| Formula | Symmetry | Case | Method | Remark | Result |
|---|---|---|---|---|---|
| HfNbNi2Si4 | P4mm, #99 | - | DFT (PBEsol) | doubtful | magnetization M 0.0 Bohr magnetons per atom |
| Pd3In2Sb | - | film, in (110) orientation,, thickness ≈ 12 Å, indices referred to the ordered cell, Cd substituted for the outermost In | DFT (PBEsol) | - | work function Φ 4.5 eV |
| Zn3CdHg2O6 | Cm, #8 | - | DFT (PBEsol) | - | volume per atom 13 A^3/atom |
| Ta2Nb | P-3m1, #164 | - | PET-MAD-S 1.6 (machine-learned potential) | - | E_f 0.0 eV/atom |